Sr₂Pd₃Al₄Si in P-4m2 was studied in r2SCAN, where its color coordinate L* equals 86, its CIE a* equals -5, its b* value equals 8 and its chroma C* equals 10.
Na₂SrBiH in P4/mmm was studied in HSE06, where its theoretical VBM–CBM gap equals 0.70 eV.
Within r2SCAN+rVV10, Cm₂Br₅ in P2₁/m is found to have a size of the spin moment μ_S per curium atom with spin-orbit interaction included of 6.77 μ_B.
Within r2SCAN, ZnGa in Cmcm (remark: metallic, and in good metals electrons carry most of the heat) is found to have a ratio of bulk modulus to shear modulus of 2.84, a v_l of 3.93 km/s, a transverse sound velocity of 1.92 km/s, a v_m of 2.16 km/s, a θ_Debye of 255 K and a minimum lattice thermal conductivity κ_min of 0.68 W m-1 K-1.